DFT results

orthorhombic strontium yttrium tantalate (space group Amm2, No. 38), constrained to the Sr₂ScTaO₆ lattice | DFT (PBEsol) (remark: doubtful) | hole mass (harmonic mean over directions) 0.708 m_e